crystal, space group, case, method, average nearest-neighbour interatomic distance [Å], vertical distance between the film's topmost and bottommost nuclei [Å], min. internuclear distance [Å]
orthorhombic CsK2Br3, Immm, "(010) facet, 13.7 Å film", HSE, 3.376, 10.84, 3.324